Calculated properties

r2SCAN run on F solute atom at the Σ3 (112) symmetric tilt grain boundary about [11̄0] in fcc Al, solute swapped for an Al atom 0.9 Å from the plane of the boundary, one per 0.78 nm² of boundary area (remark: this method missed its lab check; the solute relaxes over 1 Å off that site) finished: segregation energy from its most stable form, off the lattice sites beside an empty Al site, in bulk Al (negative if bound) = -0.53 eV